DFT results

Cs2LiMnO4 in Cmc21
functional: mBEEF
largest single-site spin moment (m_max): 1.655 μ_B